low-density non-crystalline InGaZnO4 (mass density 5.53 g/cm³), O atom (bonded to 1 In, 1 Ga and 2 Zn; 2.46 Å from the defect) at interstitial H (charge +1; as a hydroxyl; nearest metals Zn at 2.4 Å, Ga at 2.6 Å, Ga at 2.6 Å, In at 3.1 Å and Zn at 3.2 Å)
functional: LAK on r2SCAN geometries
remark: such values missed their lab check; a learned potential made the glass
oxygen-17 quadrupolar coupling C_Q: -3.15 MHz